Computed values

## layered hexagonal GaN co-doped with 8.33 cat% Mg and 4.17 cat% Ta, held flat, cell and ions relaxed to zero stress, single Ga<sub>42</sub>Mg<sub>4</sub>Ta<sub>2</sub>N<sub>48</sub> SQS cell
PBEsol results
remark: not checked against measurements
a lattice parameter: 3.341 angstrom
c-axis lattice parameter: 4.676 angstrom

## reaction Ru(cod)(CO)3* → Ru(CO)3* + cod* on Ru(0001) precovered with 7.5 NH per nm², 1.59 nm² cell, cod: 1,5-cyclooctadiene
harmonic transition-state theory on r²SCAN+rVV10//rev-vdW-DF2 results
remark: the same calculation in rev-vdW-DF2 missed its lab check on clean surfaces' barriers; the layer has a lower arrangement that the search missed; only an estimate, as no saddle converged; may be too fast, as any rise to the separated fragments isn't counted
log10 of the unblocked reaction probability per gas-surface encounter at 300 °C (no blocking by the layer): 0.0

## amorphous In-Ga-O with In:Ga = 1:2, O atom (bonded to 1 In and 2 Ga; 3.00 Å from the defect) at an O vacancy (charge 0; the missing O was bonded to 1 In and 3 Ga; nearest metals Ga at 1.6 Å, Ga at 1.7 Å, Ga at 2.3 Å, In at 2.7 Å and Ga at 3.2 Å)
HSE06 on r²SCAN geometries results
remark: such values missed their lab check; a learned potential made the glass
¹⁷O C_Q: 5.37 MHz

## Ta(CH<sub>3</sub>)<sub>3</sub>Cl<sub>2</sub>* → Ta(CH<sub>3</sub>)<sub>3</sub>Cl* + Cl* on Al-terminated Al<sub>3</sub>Ta(110) with 17.2 Al/nm² preadsorbed, surface cell area 1.4 nm²
harmonic transition-state theory on rev-vdW-DF2 results
remark: this method missed its lab check on clean surfaces' barriers; may be too fast, as any rise to the separated fragments isn't counted
log10(k<sub>1</sub>/s⁻¹), forward step, T = 200 °C: 9.3
log10(k<sub>1</sub>/s⁻¹), forward step, T = 300 °C: 9.9
log10(k<sub>1</sub>/s⁻¹), forward step, T = 400 °C: 10.3
log10 of the fraction of gas-phase collisions with the surface that lead to reaction at 300 °C: -3.3

## Cu (Fm-3m), Ga randomly substituted for Cu, c = 12.0/100 per lattice site
r²SCAN on PBEsol geometries results
approx. Cu share of PDOS(E<sub>F</sub>): 88 %
approx. Ga share of PDOS(E<sub>F</sub>): 12 %

## bare tetragonal SrTiO3(001), SrO-ended, ordered monolayer of the sulfonic acid C8H18O3S (R-SO3H → RSO3* + H*, R = octyl, H* on a surface anion), surface density 3.3 molecules per nm², 1 in each cell
rev-vdW-DF2 results
remark: not checked against measurements
energy change per molecule on reaction of the gas with the uncoated surface (negative if energy is released): -3.37 eV
energy change per unit area on reaction of the gas with the uncoated surface (negative if energy is released): -11.1 eV/nm²

## monoclinic Ga<sub>2</sub>O<sub>3</sub>, substitutional zinc on the gallium site paired with substitutional carbon on the oxygen site (Zn<sub>Ga</sub>–C<sub>O</sub>), charge 0, spin 1/2, on the Ga site with 4 O at a mean 1.84 Å and the O site with 3 Ga at a mean 1.87 Å, about C1 symmetry, nucleus: Ga with 4 O at 1.80 to 2.00 Å, 2.8 Å from the atom with the most spin
DD-PBE0 on HSE06 geometries results
remark: the isotropic part lacks core polarization
⁶⁹Ga isotropic hyperfine coupling: 78.6 MHz
Ga-69 dipolar hyperfine constant A<sub>dip</sub> (A∥ = A<sub>iso</sub> + 2A_dip): 5.99 MHz

## InP, substitutional silicon on the indium site paired with substitutional oxygen on the phosphorus site (Si<sub>In</sub>–O<sub>P</sub>), q = +2, point group Cs
RPBE at r²SCAN's lattice results
remark: the defect has a further local mode, which wasn't calculated
Si–O bond length at the defect (64-site supercell, single k-point): 1.645 angstrom

## clean GaAs (110) facet, reaction PH3(g) → PH2* + H* (dissociative adsorption; PH2 goes to the Al atom and H to the As atom) at two bonded surface atoms (bare Al and bare As), 1.35 nm² surface cell
rev-vdW-DF2//r²SCAN+rVV10 results
remark: not checked against measurements
E<sub>ads</sub> before reaction (negative = bound): -0.84 eV
reaction energy relative to the separated reactants: -0.59 eV

## the reaction Ir(chd)* → Ir(cyclo[CH2CHCHCHCHCH])* + H* on Ir(100), chd: 1,3-cyclohexadiene
r²SCAN+rVV10//rev-vdW-DF2 results
remark: the same calculation in rev-vdW-DF2 missed its lab check
activation energy (E<sub>a</sub>) relative to the adsorbed reactant state: 0.36 eV

## GaN(10-10), with one NH2 on each top Ga and one H on each top N, etch step *NH + HI(g) → I (held as an anion, near the surface but with no covalent bond to it) + *NH-H (HI splitting its H-I bond), 0.99 nm² cell
r²SCAN+rVV10 results
position of the slab's highest filled level prior to reaction, with the vacuum level set to zero: -5.09 eV
position of the slab's lowest empty level prior to reaction, with the vacuum level set to zero: -2.53 eV

## dimerized Si<sub>0.5</sub>Ge<sub>0.5</sub>(100) (2×1) with one H adsorbed on every dimer atom, recoil ejection of Si from the surface, kick along the outward normal to the Si atom, which has 3 Si-Ge and 1 Si-Si bonds to the surface and lies 2.69 Å below the highest atom, 1.22 nm² cell at 0 K
r2SCAN results
remark: Bader's method divides the host's own bonds unreliably
Bader partial charge on the recoil silicon atom before it is kicked: 0.30 e
pre-recoil average Bader net charge of the germanium atoms bonded to it: -0.13 e
pre-recoil average Bader net charge of the silicon atoms bonded to it: 0.66 e

## HfN (Fm-3m), Cu randomly substituted for Hf, defect-to-lattice-site ratio 12.0:100, corresponding to 24% of the hafnium positions
LDA on PBEsol geometries results
remark: the lattice partly rebuilt itself on relaxing; not fully relaxed
N(E<sub>F</sub>): 0.15 states/(eV atom)

## interstitial oxygen near the interface between amorphous HfO<sub>2</sub> and the underlying amorphous InGa<sub>3</sub>Zn<sub>2</sub>O<sub>8</sub>, a-HfO<sub>2</sub> side, 3.1 Å from interface 1, nearest neighbors 1 Hf and 2 O (q = +2), 4 Hf (q = -2)
HSE06 results
remark: one site in one model; a metastable level; includes a wider rearrangement of the stack; the defect moves or rebonds away from this site; not converged with the cell's size; its depth differs with its charge; this method missed its lab check; includes rebonding
mass-weighted distortion ΔQ (0/-1): 26.8 amu^½ Å

## dehydrated a-SiO<sub>2</sub> surface carrying free OH groups (1.4 per nm²) alongside strained, exposed Si atoms, Hf atom (bonded to 2 H and 12 C) of intact adsorbed HfCp2Me2, θ = 0.69 nm⁻²
r²SCAN ΔSCF on r²SCAN+rVV10 geometries results
remark: its lab check passed, but had no case like this; one small patch, and a learned potential made the glass; the surface is metastable, as it has a lower form; partly dissociated, with a bond stretched by over 18%; its calibration, in a metal, may not carry over; at best metastable, as a reacted form is lower; less sure for a transition metal in a compound
Hf 4f7/2 core ionization energy (relative to the vacuum level of the surface with no adsorbate, calibrated using one experimental peak): 22.85 eV

## the gas-phase ligand exchange SiBr4 + AlI3 → SiBr3I + AlBrI2
transition-state theory with Eckart tunneling on ωB97M-V//ωB97X-D3(BJ) results
remark: not checked against measurements
log10 of the ratio of reaction rate to collision rate at 100 °C in the high-pressure limit: -15.9
log10 of the ratio of reaction rate to collision rate at 200 °C in the high-pressure limit: -13.8
log10 of the ratio of reaction rate to collision rate at 300 °C in the high-pressure limit: -12.5
log10 of the ratio of reaction rate to collision rate at 400 °C in the high-pressure limit: -11.5

## F on O's site in amorphous In-Ga oxide (In:Ga = 2:1), at an O site originally bonded to In at 2.12 Å, In at 2.15 Å, In at 2.24 Å, In at 2.26 Å
HSE06 (relaxed in HSE06) results
remark: a learned potential made the glass; not checked against measurements; one site in one model; one of its charges may have a lower form; it settled at another place or with other bonds; includes a lasting rearrangement of the glass
(1-/1+) transition level below the conduction band: -1.31 eV

## amorphous SiO2 with one OH group to six Si (modelled as Si36O75H6), reaction Si-OH + CH3OH → Si-OCH3 + H2O of one molecule with one Si-OH bond, at one 1.61 Å bond picked for a low transition state, with the attacked Si bonded to 4 O, and the leaving O to 1 H and 1 Si at an angle of 121° to the bond
PBE0-D3(BJ) on r²SCAN+rVV10 geometries results
remark: not checked against measurements; the glass is a bond-switching model; includes a lasting rearrangement of the glass
E(pre-reaction complex) − E(empty glass) − E(free molecule): -0.49 eV

## amorphous Ga-Zn-O with Ga:Zn = 1:1, Ga atom (bonded to 4 O; 2.58 Å from the defect) at interstitial H (charge +1; as a hydroxyl; nearest metals Zn at 2.3 Å, Ga at 2.6 Å, Ga at 2.6 Å, Zn at 2.6 Å and Zn at 2.7 Å)
r2SCAN results
remark: not checked against measurements; a learned potential made the glass; without the cell's charged background, about 0.2 eV higher per unit of positive charge; with the core hole its sign may differ
Ga 1s binding energy shift in the initial-state approximation, relative to the Ga mean in the pristine film: 0.17 eV
Ga 1s BE shift (initial state only, same atom, defective minus pristine): 0.33 eV

## glassy ZnSnO<sub>3</sub>, reaction Sn-O + H2 → Sn-H + H-O of one molecule with one Sn-O bond, at one 1.96 Å bond picked for a low product, with the attacked Sn bonded to 5 O, and the leaving O to 1 Sn and 2 Zn at angles of 110° and 112° to the bond, in the product
r²SCAN+rVV10 results
remark: a learned potential made the glass; other bonds change too; reducing the cations instead may be far more favourable; the attacked bond doesn't fully break
Bader effective charge of the Sn being attacked: 2.40 e
net Bader charge on the departing O: -1.28 e
Bader charge on the attacking H atom of the molecule: -0.39 e
net Bader charge on the transferring H: 0.62 e

## hydroxylated monoclinic HfO2(-111), with 2.3 terminal OH and 2.3 bridging OH per nm², Cl atom (bonded to Si) of intact adsorbed SiCl2, coverage 0.76 per nm²
HSE06 ΔSCF on r²SCAN+rVV10 geometries results
remark: not checked against measurements; at best metastable, as a reacted form is lower
Cl 2p3/2 binding energy minus that of Cl bonded to Si in gaseous SiCl<sub>2</sub>: -2.36 eV

## beta-Si3N4 (P63/m), Mg on Si's site next to interstitial H, net spin 1 μB at charge -2 and 0 μB at charge -3
DD-r²SCAN results
remark: one charge is never the lowest (negative U); it has rearranged away from the named sites; the pair isn't bound at some charges; such values missed their lab check
vertical emission energy for recombination of a conduction band electron with the defect in charge state -2: 0.75 eV
vertical optical ionization energy, electron to the conduction band, initial charge state -3: 4.88 eV
vertical emission energy for radiative hole capture at charge state -3: 2.07 eV
vertical photoionisation energy for hole release from charge state -2: 6.20 eV

## zinc-blende GaP (F-43m), Si on Ga's site next to a vacancy of Ga, charge 0, spin 1, about Cs symmetry, nucleus: P with 3 Ga at 2.33 to 2.35 Å, 3.59 Å from the atom with the most spin
HSE06 results
remark: the isotropic part lacks core polarization
³¹P principal hyperfine coupling constant (smallest in magnitude): 153 MHz
³¹P principal hyperfine coupling constant (intermediate in magnitude): 155 MHz
strongest principal phosphorus-31 hyperfine coupling: 225 MHz

## 4H-SiC, substitutional scandium on the silicon site paired with substitutional oxygen on the carbon site (Sc<sub>Si</sub>–O<sub>C</sub>), 4H polytype, charge state -1, point group Cs
RPBE at r²SCAN's lattice results
average distance between the defect O atom and 2 neighboring Si atoms: 1.690 angstrom

## a bilayer of SnSSe (Se-Sn-S from the bottom) on SnSe2 in AbC BcA stacking, sites lettered from the bottom, anions in capitals, strained to a common lattice
HSE06 on r²SCAN+rVV10 geometries results
remark: not checked against measurements
calculated bandgap energy: 1.24 eV

## bare NiSi (010) substrate (Pnma axes, b < a, c), F atom (in F4Ta; bonded to Ta, and to Si of the surface) of reacted TaF5 (split into F4Ta (on Si) and F (on Si)), θ = 0.89 nm⁻²
RPBE ΔSCF on r²SCAN+rVV10 geometries results
remark: its lab check passed, but had no case like this; the thin slab distorts; the surface is metastable, as it has a lower form; other products may be lower
F 1s core-level binding energy relative to E<sub>F</sub> (calibrated against one experimental peak): 686.24 eV

## O-vacancy defect near the interface of an amorphous La<sub>2</sub>O<sub>3</sub> film on amorphous HfO<sub>2</sub>, site in the amorphous La<sub>2</sub>O<sub>3</sub> film, 4.9 Å off interface 1, CN = 4 (La)
HSE06 results
remark: one site in one model; the defect moves or rebonds away from this site; not converged with the cell's size; a lower structure may be missing; this method missed its lab check
defect level (+2/+1) above E<sub>V</sub> of a-La<sub>2</sub>O<sub>3</sub>: 3.69 eV
separation between the amorphous La<sub>2</sub>O<sub>3</sub> conduction-band edge and the +2/+1 trap level, E<sub>C</sub> − E<sub>t</sub>: 1.03 eV
defect level (+2/+1) above E<sub>V</sub> of a-HfO<sub>2</sub>: 4.40 eV
separation between the amorphous HfO<sub>2</sub> conduction-band edge and the +2/+1 trap level, E<sub>C</sub> − E<sub>t</sub>: 1.15 eV

## clean Nb(110), ordered monolayer of the carboxylic acid C9H18O2 (R-COOH → RCOO* + ½ H2, R = octyl), surface density 3.72 molecules per nm², 2 in each cell
optB88-vdW on rev-vdW-DF2 geometries results
remark: not checked against measurements; a carboxylate has bent over, and binds through its carbon too
energy change per molecule on reaction of the gas with the uncoated surface (negative if energy is released): -4.13 eV

## [WO<sub>2</sub>(H<sub>2</sub>PO<sub>4</sub>)<sub>2</sub>(OH)(H<sub>2</sub>O)]⁻ anion in water, distorted octahedral, singlet, ligand bound by 2 phosphoryl O, protonated at phosphoryl O ×4; ligand, in any protonation state: phosphate
B3LYP-D4/C-PCM with no outer waters results
highest harmonic vibrational frequency: 3792 cm⁻¹

## amorphous Ga-Zn oxide (Ga:Zn = 1:5), O atom (bonded to 2 Ga and 1 Zn at 1.81 to 1.95 Å), defect-free, quenched sample 6
LAK on r²SCAN geometries results
remark: such values missed their lab check; a learned potential made the glass
¹⁷O C_Q: 5.04 MHz

## a-In–Ga–Zn–O with cation ratio In:Ga:Zn = 2:1:3, O atom (bonded to 1 Ga and 3 Zn at 1.84 to 2.20 Å), pristine, quenched model 5
r²SCAN with semicore states results
remark: such values missed their lab check; a learned potential made the glass; the sign means little, as η is near 1
¹⁷O C_Q: 1.78 MHz

## a-In–Ga–Zn–O with cation ratio In:Ga:Zn = 1:1:2, O atom (bonded to 2 In, 1 Ga and 1 Zn; 3.20 Å from the defect) at an O vacancy with one H 4.3 Å away (charge -1; as H on metal; the missing O was bonded to 2 In and 2 Zn; the metals nearest to the vacant site are In at 1.7 Å, Zn at 1.9 Å, Zn at 2.0 Å, Zn at 2.6 Å and Zn at 3.3 Å)
r2SCAN results
remark: not checked against measurements; a learned potential made the glass; it may ionize in a larger cell; metals trap two of the electrons, and in HSE06 such forms are almost never as stable as charge +1; includes a lasting rearrangement of the glass; without the cell's charged background, about 0.2 eV higher per unit of positive charge; with the core hole its sign may differ
O 1s binding energy shift in the initial-state approximation, relative to the O mean in the pristine film: 0.22 eV
O 1s BE shift (initial state only, same atom, defective minus pristine): -0.61 eV